DFT results

When the reaction MoCl5 → MoCl4* + Cl* at a full inhibitor layer of acetylacetone (enol) (bound by Hacac → C5H7O2* + ½ H2; 2.5 per nm²) on bare Ru(0001) surface (cell footprint 1.57 nm²) is calculated with rev-vdW-DF2//r2SCAN+rVV10 (remark: not checked against measurements; the inhibitors move aside, over an unknown barrier), the adsorbed-product state energy with respect to the isolated reactants is -3.68 eV.
We ran rev-vdW-DF2 on the reaction CCHCCHCO* → CHCCHC* + CO* on Ir(111) (remark: not checked against measurements) and found that its ΔE_r (each adsorbed species calculated separately) is -0.67 eV.
We ran rev-vdW-DF2 on the SiClF* → SiCl* + F* step on ruthenium/silicon-terminated CsCl-type RuSi(110) (remark: not checked against measurements) and found that its ΔE_r (each adsorbed species calculated separately) is 0.70 eV.
When the etch step *MoO2 + *Cl → MoO2Cl(g) (the Mo is an adatom, and takes Cl from the terrace) on Mo(110) with 3.6 Cl/nm² on the terrace (simulation cell with a 1.12 nm² cross-section parallel to the surface) is calculated with rev-vdW-DF2//r2SCAN+rVV10 (remark: not checked against measurements), the ΔE_r for forming the adsorbed products, before they desorb is 0.40 eV and the reaction energy with the product kept adsorbed in its lowest-energy geometry found is 0.16 eV.
We ran rev-vdW-DF2 on the reaction Pt(CH2)(CH3)(cod)* → Pt(CH3)(cod)* + CH2* on Si-terminated PtSi(011) (axes b < a < c) (cod: 1,5-cyclooctadiene) (remark: this method puts whole depositions too far uphill) and found that its ΔE_r (each adsorbed species calculated separately) is 0.23 eV.
We ran optB88-vdW//rev-vdW-DF2 on splitting of chemisorbed SiClI3 into adsorbed SiI3 and a chlorine adatom on Si-terminated TaSi2(10-12) (remark: not checked against measurements) and found that its ΔE_r (each adsorbed species calculated separately) is -1.32 eV.
We ran optB88-vdW//r2SCAN+rVV10 on the reaction MoF6 → MoF5* + F* on clean, unfunctionalized surface of amorphous Al2O3 (cell footprint 1.11 nm²) (remark: not checked against measurements; one patch of a glass that a learned potential made) and found that its adsorbed-product state energy with respect to the isolated reactants is -2.40 eV.
When the splitting of AlH2(CH3O)* into AlH2* and CH3O* on the Al3Ta(110) surface with aluminum as the outermost layer is calculated with optB88-vdW//rev-vdW-DF2 (remark: this method puts whole depositions too far uphill), the ΔE_r (each adsorbed species calculated separately) is 0.68 eV.
When the reaction Si-H* + Hf(NMe2)4 → Si-NMe2* + HfH(NMe2)3 (Hf(NMe2)4 = tetrakis(dimethylamido)hafnium) on hydrogen-passivated Si0.5Ge0.5(100)-(2×1) surface with a single H on every dimer atom (cell footprint 1.22 nm²) is calculated with HSE06-D3(BJ)//r2SCAN+rVV10 (remark: not checked against measurements; one random arrangement of the alloy), the ΔE, separated reactants → separated products is 0.32 eV.
We ran optB88-vdW//rev-vdW-DF2 on the dissociation of adsorbed CH3N(CH2)CH2C(CH2)O into adsorbed CH2N(CH2)CH2C(CH2)O and H on Cu(111) (remark: not checked against measurements) and found that its ΔE_r (each adsorbed species calculated separately) is 0.64 eV.
When the dissociation of adsorbed SiCl(CH3)3 into adsorbed Si(CH3)3 and Cl on W(110) is calculated with rev-vdW-DF2 (remark: not checked against measurements), the ΔE_r (each adsorbed species calculated separately) is -1.52 eV.
When *CH3N(CH2)CH3 → *CH3N(CH2)CH2 + *H on the Al/Sc-terminated Al3Sc(111) facet is calculated with RPBE//rev-vdW-DF2 (remark: not checked against measurements), the ΔE_r (each adsorbed species calculated separately) is 0.07 eV.